First-principles data

When SbO2 [Pnna] is calculated with r2SCAN + spin-orbit coupling, the energy separation of the spin-split valence bands is 0.00 meV, the VB spin-splitting coefficient α is 0.00 eV Å, the spin-splitting energy ΔE (CB) is 0.00 meV and the conduction band spin splitting parameter αc is 0.00 eV Å.

When Bi2P4O13 [C2/c] is calculated with r2SCAN + spin-orbit coupling, the energy separation of the spin-split valence bands is 0.00 meV, the VB spin-splitting coefficient α is 0.00 eV Å, the spin-splitting energy ΔE (CB) is 0.00 meV and the conduction band spin splitting parameter αc is 0.00 eV Å.